Computed values

We ran HSE03 on RbCu4P3 in R-3m and found that its calculated E_gap is 0.0 eV.
When Mo3B2 in P4/mbm is calculated with HSE06, the calculated E_gap is 0.0 eV.
We ran HSE06 on Pb2Ge7Si3 in P3m1 and found that its calculated E_gap is 0.0 eV.
When MgAl2O4 in R3m is calculated with GAM, the calculated E_gap is 4.6 eV.
When zinc-blende MgSe in F-43m (-2.4% biaxial strain in the (111) plane) is calculated with r2SCAN, the calculated E_gap is 3.3 eV. Experiment gives unstrained MgSe (zincblende, F-43m) a band gap of 4.0 eV.
We ran HSE06 on WIr2Ni in I4/mmm and found that its calculated E_gap is 0.0 eV.
We ran HSE06 on YAgPb2S4 in P2/m and found that its calculated E_gap is 1.7 eV.
When CdVAlO4 in Imma is calculated with PBEsol+DMFT, the calculated E_gap is 1.3 eV.